DFT results

[DFT-r2SCAN] LiLa4ScTiO10(11-4) slab (P21): surface energy = 1.08 J/m2
[DFT-r2SCAN] YMn2Si2C (P4/mmm): largest atomic moment = 2.22 μB, magnetisation = 0.00 T, size of the spin polarisation at Fermi level = 0.00 %, lead of parallel spins over the best other order = -80 meV per magnetic atom
[r2SCAN+rVV10] CaPb2SnPo2Te2 (Pmmm): formation energy = -0.70 eV/atom
[DFT-r2SCAN] VMnH4 (P4/mmm): bulk modulus = 108 GPa
[DFT-r2SCAN] SrCu3SbO5 (Pmmm): volume = 14.0 Å³/atom
[DFT-PBEsol] Hf2Co2H (Cmce): volume = 12.5 Å³/atom
[r2SCAN+rVV10] Ge2MoS7 (P2): density = 3.38 g/cm³, energy above competing phases = 39 meV/atom, cohesive energy = 4.06 eV/atom
[DFT-r2SCAN] FrK2As (P-3m1): bulk modulus = 12 GPa